Calculated properties

With r²SCAN with HSE06 band edges, we obtain for interstitial phosphorus in alpha-gallium oxide in R3̄c, #167 (remark: a lower state may be missing; an unsure finite-size correction; the host's gap may be too narrow) a (+3/+5) thermodynamic transition level above the valence band edge of 2.19 eV, a (+3/+5) thermodynamic transition level below the conduction band edge of 2.44 eV, a (+1/+3) thermodynamic transition level above the valence band edge of 3.93 eV and a (+1/+3) thermodynamic transition level below the conduction band edge of 0.71 eV.
With r²SCAN+rVV10//rev-vdW-DF2, we obtain for the formation of SiH₃* and HCl* from SiH₄* and Cl* on Si-terminated MoSi₂(101̄1) (hexagonal phase) (remark: not checked against measurements) a Δ_rE for separately adsorbed species of 0.50 eV.
Calculations on gaseous Bi(OtBu)⁻ (doublet, anion of: (tert-butoxo)bismuth) with ωB97X-D3(BJ) yield a Bi-O internuclear distance of 2.164 Å.
Calculations on an O atom (bonded to 1 In and 2 Ga; 3.47 Å from the defect) at an O vacancy (charge +2; the missing O was bonded to 2 In and 1 Zn; nearest metals Zn at 2.0 Å, In at 2.3 Å, In at 2.6 Å, Ga at 3.2 Å and Zn at 3.3 Å) in amorphous multicomponent oxide with In, Ga and Zn cations in a mole ratio of 3:1:2 with r2SCAN (remark: such values missed their lab check; a learned potential made the glass) yield an oxygen-17 quadrupolar coupling C_Q of 6.16 MHz and an electric field gradient asymmetry parameter of 0.50.
Calculations on chlorine at a substitutional site in alpha-germanium with G0W0 from r²SCAN + r²SCAN relaxation energies (remark: an unsure finite-size correction; spin-orbit coupling matters here, and is left out; a charge may not be stable; not converged with the cell's size; not checked against measurements) yield a (0/+1) thermodynamic transition level above the valence band edge of 0.37 eV.
With BEEF-vdW + harmonic transition-state theory on rescaled rev-vdW-DF2 geometries and vibrations, we obtain for outward oxygen transport at the (111)-oriented rhodium surface (6 O adatoms per cell (10.6 per nm²), the least tightly bound one going from its lowest-energy absorbed state 2.15–4.3 Å deep to the lowest-energy one up to 2.15 Å deep, the rest staying on the surface) (remark: not checked against measurements) a log₁₀(k/s⁻¹) at 200 °C of -1.2, a log₁₀(k/s⁻¹) at 300 °C of 1.3 and a log₁₀(k/s⁻¹) at 400 °C of 3.0.
Calculations on Bi₂Nb₃S₆ in P6₃/mcm, #193 (DFT-r2SCAN optimised crystal structure) with r²SCAN+SOC + Boltzmann transport with a constant mean free path (remark: not checked against measurements) yield a Δρ_⊥/ρ_0 (orbital, averaged over three axes, Bλ = 100 T·nm) of 4.4 %, a Δρ_⊥/ρ_0 (orbital, averaged over three axes, Bλ = 1000 T·nm) of 86 %, an ordinary (orbital) longitudinal magnetoresistance averaged over three axes at a field–mean-free-path product of 100 T nm of 0.17 % and an ordinary (orbital) longitudinal magnetoresistance averaged over three axes at a field–mean-free-path product of 1000 T nm of 1.9 %.
With LAK on r²SCAN geometries, we obtain for an O atom (bonded to 3 Zn; 3.59 Å from the defect) at an O vacancy holding one H (charge +1; as H on metal; the missing O was bonded to 2 Ga and 1 Zn; nearest metals Ga at 1.8 Å, Zn at 2.3 Å, Ga at 2.3 Å, Zn at 3.1 Å and Ga at 3.1 Å) in amorphous multicomponent oxide with In, Ga and Zn cations in a mole ratio of 1:3:6 (remark: such values missed their lab check; a learned potential made the glass) an oxygen-17 quadrupolar coupling C_Q of 4.27 MHz.
Calculations on InGaZnO₄ (space group R3m) doped with 1.4×10²¹ cm⁻³ Sb on 11.1% of the Zn sites (non-SOC calculation, crystal with distinct Ga and Zn layers, ordered array of charge-neutral dopants, undoped lattice constants from r2SCAN) with r2SCAN (remark: not checked against measurements) yield a calculated mean energy of the in-gap impurity band above the valence band maximum of 1.35 eV, a calculated lowest energy of the dopant-induced band in the gap, referenced to the top of the valence band of 0.94 eV, a calculated upper edge of the in-gap impurity band relative to the VBM of 1.44 eV, a proportion of in-gap impurity band states occupied by electrons of 100 %, a dopant (Sb) contribution to the in-gap defect band of 29 % and a contribution of the atoms neighboring Sb to the in-gap impurity band of 48 %.
With TASK on r²SCAN geometries, we obtain for 3C-SiC (F-43m) at a substitutional Ge doping level of 7.6×10²⁰/cm³ (1.56% of C sites) (periodic neutral impurities, r2SCAN lattice of the undoped host, spin-orbit coupling neglected) (remark: not checked against measurements) a M_rms·V_cell for dopant scattering of electrons (q = 1.44 Å⁻¹, states 0.00 eV from E_c) of 69 eV Å³.
With r²SCAN+SOC + Boltzmann transport with a constant relaxation time, we obtain for La3TiBi5 in P63/mcm (r2SCAN structure) (remark: the same calculation in r2SCAN missed its lab check on Hall coefficients for a constant mean free path; without dispersion, so weakly bound layers or chains may lie too far apart; the mean Hall coefficient's sign depends on the scattering that is assumed; so anisotropic that a polycrystal's value can lie far from the mean) a low-field ordinary Hall constant at 295 K for a field applied along the a direction (positive if hole-like) of 4.65 ×10⁻¹⁰ m³/C, a normal Hall coefficient at 295 K in a weak magnetic field parallel to c (negative for n-type conduction) of 22.0 ×10⁻¹⁰ m³/C and an ordinary ⟨R_H⟩ (295 K, B → 0, orientation average) of 10.4 ×10⁻¹⁰ m³/C.
Calculations on the gas-phase reaction Ru(C2H5)Cp(CO)2 + Si(O)(OSiH3)3 → Ru(C2H4)Cp(CO)2 + Si(OH)(OSiH3)3 (second reactant: a molecular model of a non-bridging oxygen, which is an Si-O radical; surface modeled: silica) with ωB97X-D3(BJ) yield an entropy of reaction at 298 K and 1 bar of 3.2 J/(mol K) and a ΔZPVE from reactants to products of -7.8 kJ mol⁻¹.
Calculations on the gas-phase dissociation InH2(OMe) → InH2 + OCH3 with ωB97M-V//ωB97X-D3(BJ) (remark: not checked against measurements) yield a bond dissociation energy at 0 K of 3.29 eV.
Calculations on an N atom (bonded to 2 C and Zr, and to Ga of the surface; N-C 1.47 Å, N-Zr 2.35 Å, N-surface Ga 2.16 Å) of intact adsorbed ZrCp(NMe2)3 on a-InGaZnO₄ (6.9 OH/nm²) (areal coverage of 0.86 per square nanometer) with HSE06 ΔSCF on r²SCAN+rVV10 geometries (remark: not checked against measurements; one small patch, and a learned potential made the glass; the surface is metastable, as it has a lower form; at best metastable, as a reacted form is lower) yield a N 1s BE shift vs. N bonded to 2 C and Zr in ZrCp(NMe2)3(g) of 0.33 eV.
With ωB97X-D3(BJ), we obtain for the TaBr₅ + CH₃OH → Ta(CH₃O)Br₄ + HBr protolysis transition state in the gas phase (singlet pathway) a breaking Ta–Br bond length of 2.84 Å, a breaking-bond Ta-Br MBO of 0.49, a breaking H–O bond length of 1.44 Å, a breaking-bond H-O MBO of 0.20, a length of the forming Ta–O bond of 1.97 Å and a Mayer bond order of the forming Ta-O bond of 0.87.
Calculations on B2 RhZn with PBEsol (remark: not checked against measurements) yield a S_F, summed over both spins of 42.4 Å⁻², a mean Fermi velocity v_F of 7.52 ×10⁵ m/s and a DOS at E_F of 0.560 states/(eV atom).
Calculations on 1/6[1̄1̄2](111) slip in ZrC (zirconium carbide) in Fm3̄m, #225 with r2SCAN (remark: not checked against measurements; the energy rises all the way to the end) yield an unstable stacking fault energy γ_usf with relaxation only normal to the slip plane of 2759 mJ/m² and a normalised shear displacement at the peak of the γ-line, out-of-plane relaxation only of 1.
Calculations on the 19 O atoms (those within 4 Å of the defect) at an O vacancy holding one H (charge -1; as H on metal; the missing O was bonded to 1 In, 2 Ga and 1 Zn; nearest metals Zn at 1.5 Å, Ga at 1.8 Å, Ga at 2.1 Å, Zn at 2.6 Å and In at 3.6 Å) in amorphous multicomponent oxide with In, Ga and Zn cations in a mole ratio of 2:3:1 with r2SCAN (remark: not checked against measurements; a learned potential made the glass; metals trap two of the electrons, and in HSE06 such forms are almost never as stable as charge +1; without the cell's charged background, about 0.2 eV higher per unit of positive charge) yield an initial-state contribution to the mean oxygen 1s binding-energy shift from the same atoms in the absence of the defect of -0.07 eV.
With HISS, we obtain for one added water molecule (whole or as two hydroxyls) in amorphous In-Ga-Zn oxide (In:Ga:Zn = 4:2:3) (at a site beside a void where it rests at charge 0 as two hydroxyls, with O bonded to In at 2.21 Å, In at 2.24 Å, Zn at 2.44 Å, and O bonded to In at 2.17 Å, In at 2.21 Å, Fermi level at the conduction band minimum, against water vapour) (remark: a learned potential made the glass; not checked against measurements, and a related check on crystals missed; without dispersion; one site in one model) an energy of formation for charge state 0 of -1.04 eV.
Calculations on an isolated pair of neutral Rb and Bi atoms (lowest electronic state found, relative to the separate atoms) with scalar-relativistic PBE0 (remark: not checked against measurements; lacks spin-orbit coupling, which matters here) yield an interatomic potential at 3 Å of -0.694 eV.
With r²SCAN-D4//ωB97X-D3(BJ), we obtain for the gas-phase dissociation Sn(tBu)(NMe2)2 → Sn(tBu)(NMe2) + NMe2 (remark: not checked against measurements) a bond dissociation energy at 0 K of 1.19 eV.
With HSE06-D3(BJ)//r²SCAN+rVV10, we obtain for MoO2Cl2 adsorbed on a full inhibitor layer of trimethoxy(propyl)silane (bound by Si(nPr)(OMe)3 + H* → SiC5H13O2* + CH4O; 1.6 per nm²), less one molecule per cell, on amorphous Ta2O5 with 4.7 OH per nm² (1.27 nm² cell) (remark: not checked against measurements; one patch of a glass that a learned potential made; the slab has a lower form) an energy change on adsorption of the intact molecule (negative if bound) of -1.31 eV.
With ωB97M-V//ωB97X-D3(BJ), we obtain for the Br⁻ + BeBr dissociation channel of isolated BeBr₂⁻ (remark: not checked against measurements) a reaction energy for dissociation at 0 K of 1.98 eV.
Calculations on a Cl atom (bonded to 3 Mo of the surface; one of 3 alike) of reacted PCl3 (split into P (on Mo) and 3 × Cl (on Mo)) on uncovered (110) face of molybdenum (areal coverage of 0.89 per square nanometer) with PBEsol ΔSCF on r²SCAN+rVV10 geometries (remark: its lab check passed, but had no case like this; other products may be lower) yield a Cl 2p3/2 core-level binding energy relative to E_F (calibrated against one experimental peak) of 199.41 eV.
With HSE06+D3(BJ)//r²SCAN+rVV10, we obtain for Co/1T-SnS₂ monolayer (single adatom) (remark: the same calculation in r2SCAN+rVV10 missed its lab check on metal adatoms) an E_b of the adatom relative to the free atom (negative = bound) of -2.999 eV.
Calculations on the band of the antisymmetric C-H stretch of CH2 bonded to C and Si (mixed with the antisymmetric C-H stretch of CH2 bonded to two C; one mode per cell) at the reacting site after the step O-H* + Si(nPr)Cl3 → O-Si(nPr)Cl2* + HCl on low-cristobalite SiO₂(101) (single-silanol coverage: 4.9 nm⁻²) (computational cell 1.6 nm² in area) with r²SCAN+rVV10 (remark: such values missed their lab check in r2SCAN+rVV10; the product may have lower forms) yield a vibrational frequency in the harmonic approximation of 3038 cm⁻¹, an anharmonic wavenumber estimated from a Morse potential of 2909 cm⁻¹ and an ω_harm (D in place of H) of 2250 cm⁻¹.
Calculations on Ru on Al's site in AlSb in F-43m with DD-RSH-CAM (remark: a charge may not be stable) yield a no-phonon line energy for hole trapping by the defect in charge state -1 of 0.99 eV, a lattice relaxation energy for hole capture by the -1 charge state of 0.18 eV, a mean phonon energy ħω for hole capture at q = -1 of 25 meV, a lower bound on the Huang–Rhys factor S for hole capture in charge state -1 of 7.2, a classical nonradiative hole-trapping barrier (defect charge -1 before capture) of 0.89 eV and a luminescence band maximum for radiative capture of a hole by the defect with charge -1 of 0.81 eV.
Calculations on an In atom (neighbours O at 2.11, 2.12, 2.13, 2.15 and 2.29 Å; nearest metal In at 3.18 Å) in amorphous multicomponent oxide with In, Ga and Zn cations in a mole ratio of 5:1:3 (quenched structure 4, no defects) with r2SCAN (remark: not checked against measurements; a learned potential made the glass) yield an In 1s binding energy shift in the initial-state approximation, relative to the In mean in the pristine film of 0.41 eV.
With ωB97M-V//ωB97X-D3(BJ), we obtain for the gas-phase dissociation Pt(OH) → Pt + OH (remark: not checked against measurements; a ground state's spin is unsure) a bond dissociation energy at 0 K of 2.93 eV.
With PBEsol, we obtain for a 2-atom Pt nanocluster on the Si(100)-(2×1) surface whose dimer atoms are each terminated by one H (most stable structure found, including reactions with the surface) (remark: the same calculation in r2SCAN+rVV10 missed its lab check; it reacts with the surface, and a lower structure may well be missing; the program warned about an electronic state) a mean adsorption energy per atom relative to free atoms (positive = exothermic) of 5.69 eV.
Calculations on zirconium-site silicon in monoclinic zirconia (in the q = 0 charge state) with r2SCAN (remark: such values missed their lab check, which had only other elements) yield an initial-state Zr 3d core-level shift ΔE_B with respect to the perfect crystal for the atom at 2.9 Å from the defect centre of 0.02 eV, an initial-state Zr 3d core-level shift ΔE_B with respect to the perfect crystal for the atom at 3.1 Å from the defect centre of 0.13 eV, an initial-state Zr 3d core-level shift ΔE_B with respect to the perfect crystal for the atom at 3.4 Å from the defect centre of 0.17 eV, an initial-state Zr 3d BE shift vs. pristine bulk (one atom at 3.5 Å from the defect center, lower-valued of 2 distinct environments there) of -0.09 eV, a Zr 3d BE(defective) − BE(pristine), initial state only, single atom, higher-valued of 2 kinds of site at 3.5 Å from the defect centre of 0.15 eV and an initial-state Zr 3d core-level shift ΔE_B with respect to the perfect crystal for the atom at 3.9 Å from the defect centre of 0.40 eV.
With PBEsol ΔSCF on r²SCAN+rVV10 geometries, we obtain for an N atom (in C9H17N2Zr; bonded to 2 C and Zr; one of 2 alike) of the adsorbed product of the step O-H* + ZrCp(NMe2)3 → O-Zr(C5H5)(NMe2)2* + HNMe2 on hydroxyl-terminated α-Al₂O₃(0001) at a bridging OH coverage of 15.3 nm⁻² (areal coverage of 0.73 per square nanometer) (remark: not checked against measurements; the product may have lower forms) a N 1s BE shift vs. N bonded to 2 C and Zr in ZrCp(NMe2)3(g) of -1.72 eV.